According to r2SCAN + T-matrix and Boltzmann transport, V on Ga's site in ZnInGaO4 in R3m (ordered model, charge +2, no free-carrier scattering, 1e20 defects/cm³, 300 K, relaxation-time approximation) (remark: this method missed its lab check on dopants that give free carriers; the defect's scattering is probably a little low; the real, disordered material conducts heat much less well) has a mean free path below which phonons carry 50% of the heat of 190 nm.